Simulation summary

Q: What does rev-vdW-DF2//r²SCAN+rVV10 give for the reaction Si-H* + MoO2Cl2 → Si-MoO2Cl* + HCl (ligand exchange on a hydrogen-ended surface) on Si(111) saturated with one H on every outermost Si atom (1.15 nm² surface cell) (remark: not checked against measurements)?
A: The precursor-state adsorption energy before reaction (negative = bound) is -0.29 eV, the E_rxn (separated products vs. separated reactants) is 0.64 eV, the reaction energy to the adsorbed product state, referenced to the separated reactants, before desorption is 0.41 eV and the desorption energy of the volatile product is 0.23 eV.